Calculated properties

## Mg2 O7 Sr1 Ti2 [Imm2, no. 44], uniaxial [100] strain of -2%
r²SCAN results
a: 3.880 angstrom
lattice parameter b: 16.61 angstrom
unit-cell parameter c: 4.116 angstrom
D_calc: 4.305 g/cm^3
average nearest-neighbour interatomic distance: 1.968 angstrom
distance from magnesium to the closest atom in its first coordination shell: 1.973 angstrom

## Br2 Li4 O1 [I4/mmm, no. 139], uniaxial [110] strain of +1.5%
HSE06 results
calculated direct band gap: 6.163 eV
E_strain: 0.646 meV atom⁻¹
stress along the uniaxial loading direction (positive for tension): 0.909 GPa